The (101̄0) surface of N3 Sc2 V1 [P3̄m1] (film 7.9 angstroms in thickness) was studied in LDA, where its mean distance to the nearest neighbour equals 2.011 Å, its distance between the film's outermost nuclei equals 6.759 Å and its shortest distance between two atoms equals 1.830 Å.

The (100) surface of B27 titanium monosilicide (film 12.8 angstroms in thickness) was studied in LDA, where its mean distance to the nearest neighbour equals 2.433 Å, its distance between the film's outermost nuclei equals 11.22 Å and its shortest distance between two atoms equals 2.352 Å.

Within r2SCAN, the (112̄0) surface of Al1 B1 N2 [P3m1] (film 8.6 angstroms in thickness) is found to have a mean distance to the nearest neighbour of 1.590 Å, a distance between the film's outermost nuclei of 7.423 Å and a shortest distance between two atoms of 1.437 Å.

The (010) surface of CdHgZnTe3 [Imm2] (9.0 Å film) was studied in r2SCAN, where its mean distance to the nearest neighbour equals 2.706 Å, its distance between the film's outermost nuclei equals 7.341 Å and its shortest distance between two atoms equals 2.598 Å.

Within PBE+D3(BJ), a sheet of ScBiSb2Se3Te3 [Pm] (1 layer) is found to have a mean distance to the nearest neighbour of 2.813 Å, a height between the outermost atoms of 7.250 Å, a lattice constant a of 4.088 Å and a lattice constant b of 7.144 Å.

Within PBEsol, the (100) surface of BaAl4 [I4/mmm] (13.6 Å film) is found to have a mean distance to the nearest neighbour of 2.831 Å, a distance between the film's outermost nuclei of 11.51 Å and a shortest distance between two atoms of 2.635 Å.

The (010) surface of ordered Hf₀.₅Ti₀.₅N [Pmmn] (film 4.4 angstroms in thickness) was studied in r2SCAN, where its mean distance to the nearest neighbour equals 2.128 Å, its distance between the film's outermost nuclei equals 2.421 Å and its shortest distance between two atoms equals 2.107 Å.

Within PBEsol, the (100) surface of ordered Mg₀.₆Zn₀.₄O [C2/m] (film 8.7 angstroms in thickness) is found to have a mean distance to the nearest neighbour of 1.981 Å, a distance between the film's outermost nuclei of 7.729 Å and a shortest distance between two atoms of 1.866 Å.

The (10-10) surface of wurtzite AlN [P63mc] (10.8 Å film) was studied in r2SCAN, where its mean distance to the nearest neighbour equals 1.834 Å, its distance between the film's outermost nuclei equals 8.866 Å and its shortest distance between two atoms equals 1.761 Å.

The (100) surface of NbAs₂ (niobium diarsenide) [C2/m] (film 8.2 angstroms in thickness) was studied in PBE, where its mean distance to the nearest neighbour equals 2.639 Å, its distance between the film's outermost nuclei equals 6.477 Å and its shortest distance between two atoms equals 2.583 Å.

The (110) surface of anatase-type zirconium dioxide (film 5.6 angstroms in thickness) was studied in PBEsol, where its mean distance to the nearest neighbour equals 1.954 Å, its distance between the film's outermost nuclei equals 4.577 Å and its shortest distance between two atoms equals 1.930 Å.

An ultrathin sheet of GaTe (gallium telluride) [R3m] (number of layers: 4) was studied in PBE+D3(BJ), where its mean distance to the nearest neighbour equals 2.564 Å, its height between the outermost atoms equals 29.89 Å and its mean spacing of the layers equals 8.293 Å.